hydroxylated m-ZrO2(-111) at a bridging OH coverage of 4.5 nm⁻², surface Zr atom (bonded to H and 6 O; 1.2 Å below the adsorbate-free surface's top heavy atom) beside intact adsorbed Si2H6, coverage 0.75 × 10¹⁴ cm⁻² | r²SCAN ΔSCF on r²SCAN+rVV10 geometries (remark: its lab check passed, but had no case like this; its calibration, in a metal, may not carry over; a bond of the surface opens; less sure for a transition metal in a compound) | BE(Zr 3d5/2) relative to E_vac of the surface prior to adsorption (single-line experimental calibration) 186.14 eV
amorphous Al2O3 with 7.2 OH per nm², Zr atom (bonded to 4 N, and to O of the surface) of intact adsorbed Zr(NMe2)4, coverage 0.45 per nm² | r²SCAN ΔSCF on r²SCAN+rVV10 geometries (remark: its lab check passed, but had no case like this; one small patch, and a learned potential made the glass; the surface is metastable, as it has a lower form; its calibration, in a metal, may not carry over; at best metastable, as a reacted form is lower; less sure for a transition metal in a compound) | BE(Zr 3d5/2) relative to E_vac of the surface prior to adsorption (single-line experimental calibration) 185.85 eV
AlN(0001) slab with three F adatoms per four first-layer Al atoms, Zr atom (bonded to 4 Cl, and to 2 F of the surface) of intact adsorbed ZrCl4, coverage 1.00 × 10¹⁴ cm⁻² | HSE06 ΔSCF on r²SCAN+rVV10 geometries (remark: its lab check passed, but had no case like this; the slab has an unscreened polarization field; the slab's own field lowers the top's lines by roughly 0.55 eV against the substrate's; its calibration, in a metal, may not carry over; a bond of the surface opens; less sure for a transition metal in a compound) | BE(Zr 3d5/2) relative to E_vac of the surface prior to adsorption (single-line experimental calibration) 189.27 eV
hydroxylated hexagonal La2O3(0001), with 10.0 OH per nm², Zr atom (in C7H11NZr; bonded to N and 5 C, and to 3 O of the surface) of the adsorbed product of the step O-H* + O-Zr(C5H5)(NMe2)2* → (O)2Zr(C5H5)(NMe2)* + HNMe2 (earlier: ZrCp(NMe2)3 binds at O-H and loses NMe2 as HNMe2), coverage 0.83 per nm² | PBEsol ΔSCF on r²SCAN+rVV10 geometries (remark: its lab check passed, but had no case like this; one of several forms of this termination; the surface is metastable, as it has a lower form; its calibration, in a metal, may not carry over; the product may have lower forms; a little less sure, as it converged slowly; less sure for a transition metal in a compound) | BE(Zr 3d5/2) relative to E_vac of the surface prior to adsorption (single-line experimental calibration) 183.92 eV